[the Bethe-Salpeter equation (on r2SCAN's bands, from HSE06's gap)] La2ICl2 in C2/m, gap: HSE06: optical gap (first bright exciton, based on the HSE06 fundamental gap) = 0.68 eV
[r2SCAN+U] triclinic VNa₃NF₅ in P-1, No. 2: largest atom-resolved magnetic moment = 1.61 Bohr magnetons, saturation magnetic polarisation Js = 0.00 T, energy advantage of parallel spin alignment over the best alternative arrangement = -317 meV per magnetic atom
[DFT (r2SCAN)] hexagonal PtLaSi in P-6m2, No. 187: net spin moment = 0.00 μB per atom
[DFT (r2SCAN)] orthorhombic MnLi₂TeSe in I2₁2₁2₁, No. 24: energy advantage of parallel spin alignment over the best alternative arrangement = -81 meV per magnetic atom
[r2SCAN+rVV10] Li2C2O4 in P21/c: K0 = 56 GPa
[DFT (r2SCAN)] tetragonal AuTlSe₂ in P4/mbm, No. 127: net spin moment = 0.00 μB per atom
[DFT (r2SCAN)] FeAsSe in Pmn21: enthalpy of formation = -0.23 eV/atom
[DFT (r2SCAN)] YbReB4 in Cmmm: crystal density = 11.01 g/cm³, decomposition energy (negative if stable) = 7 meV atom⁻¹, cohesion energy = 6.32 eV/atom, D(EF) = 0.42 per eV per atom